Simulation summary

When a free-standing 2D crystal of Zn₂NCl [R3m] (1 layer) is calculated with PET-OMat-S+D3(BJ) (machine-learned potential), the heat of formation is -0.3 eV atom⁻¹.

When Ir₂B₃ [C2/m] is calculated with optB88-vdW (remark: doubtful: it includes the strain energy of another functional's geometry), the heat of formation is -0.1 eV atom⁻¹.